{"compound": "LaRhGe", "space_group": "No. 129", "method": "r²SCAN", "energy of formation [eV/atom]": -0.93}
{"compound": "tetragonal perovskite lead(II) titanate", "system": "+1.5% equibiaxial strain in (110)", "method": "HSE06", "remark": "doubtful: it relaxed to a cell whose proportions differ from the given one's by over 8%", "theoretical smallest direct gap [eV]": 3.996, "energy relative to the unstrained cell [meV/atom]": 2.585, "mean in-plane stress, positive in tension [GPa]": 2.579}
{"compound": "Cd₄SbAsI₂", "space_group": "No. 82", "method": "AM05", "energy of formation [eV/atom]": -0.26}
{"compound": "NiAs-type IrSb", "method": "PBEsol", "lattice constant a [Å]": 4.017, "lattice constant c [Å]": 5.525, "density [g/cm³]": 13.51, "mean distance to the nearest neighbour [Å]": 2.699, "shortest distance from Ir to its first shell of neighbours [Å]": 2.699, "longest distance from Ir to its first shell of neighbours [Å]": 2.762, "expt.": "a = 3.98 Å (NiAs type)"}
{"compound": "Zr6RuIn2", "space_group": "P-62m", "method": "PBEsol", "volume [Å³/atom]": 21.2}
{"compound": "CaCu5Si", "space_group": "P4/mmm", "method": "optB88-vdW", "remark": "doubtful: it includes the strain energy of another functional's geometry", "energy of formation [eV/atom]": 0.11}
{"compound": "ordered In₀.₄Al₀.₆P", "space_group": "No. 160", "method": "PBEsol", "volume [Å³/atom]": 22.3}
{"compound": "LaCuGa2Al4", "space_group": "P4/mmm", "method": "PBEsol", "remark": "without LO-TO splitting", "top optical phonon [cm-1]": 362}
{"compound": "ordered Cd₀.₅Mg₀.₅S", "space_group": "No. 31", "system": "+2.4% [001] uniaxial strain, lateral dimensions fixed", "method": "PBEsol", "lowest optical phonon at the zone centre (negative if imaginary) [cm⁻¹]": 50.68, "mean electronic relative permittivity": 5.069, "long-wavelength refractive index (mean over directions)": 2.252}
{"compound": "Zr₂CdC", "space_group": "No. 194", "method": "mBEEF", "density of states within about 0.2 eV of the Fermi level [states/eV per atom]": 0.628}
{"compound": "Ba₃InO", "space_group": "No. 221", "system": "+2% equibiaxial strain in (001)", "method": "r²SCAN", "density [g/cm³]": 5.290, "mean distance to the nearest neighbour [Å]": 2.983, "shortest distance from O to its first shell of neighbours [Å]": 2.701, "longest distance from O to its first shell of neighbours [Å]": 2.808, "strain normal to the (001) plane [%]": -1.901}
{"compound": "Be4SeS3", "space_group": "I4mm", "method": "rVV10", "energy of formation [eV/atom]": -0.90}
{"compound": "YSc₂Al₂N₅", "space_group": "No. 139", "method": "HSE06", "mean electron mass [m_e]": 0.31}
{"compound": "HfTi₃Mo₂Pt₂", "space_group": "No. 107", "method": "r²SCAN", "volume [Å³/atom]": 16.2}
{"compound": "Cs₄H₄TeSSe₂", "space_group": "No. 8", "method": "LDA", "remark": "doubtful: it includes the strain energy of another functional's geometry", "energy of formation [eV/atom]": -0.74}
{"compound": "AlB₄N₅", "space_group": "No. 119", "method": "r²SCAN", "mean electron mass [m_e]": 0.49}
{"compound": "AlP (aluminum monophosphide)", "space_group": "No. 136", "system": "at the lattice parameters of AlAs", "method": "r²SCAN", "remark": "without LO-TO splitting", "top optical phonon [cm-1]": 402}
{"compound": "Ba3Sr5Sn16", "space_group": "Pm", "method": "vdW-DF3-opt2", "remark": "doubtful: it includes the strain energy of another functional's geometry", "energy of formation [eV/atom]": -0.56}
{"compound": "In₃AlAs₂Sb₂", "space_group": "No. 42", "method": "LDA", "energy of formation [eV/atom]": -0.17}
{"compound": "InAl2NP2", "space_group": "I-4m2", "system": "+1.5% shear strain between [100] and [001]", "method": "HSE06", "theoretical smallest direct gap [eV]": 1.057}
{"compound": "Ca₂FeO₃", "space_group": "No. 71", "method": "r²SCAN+rVV10", "remark": "not the ground state", "energy of formation [eV/atom]": -2.56}
{"compound": "Ti₂CuAg₃", "space_group": "No. 187", "method": "optB88-vdW", "theoretical band gap [eV]": 0.00}
{"compound": "Mg2CaI6", "space_group": "C2/m", "method": "LDA", "remark": "doubtful", "mean electron mass [m_e]": 0.68}
{"compound": "Al4PAs3", "space_group": "R3m", "method": "PBEsol", "hole mass (harmonic mean over directions) [m_e]": 0.272, "shear modulus (Hill average) [GPa]": 40.93, "Young's modulus (Hill average) [GPa]": 104.0, "elastic constant C11 [GPa]": 138.3, "elastic constant C12 [GPa]": 48.71}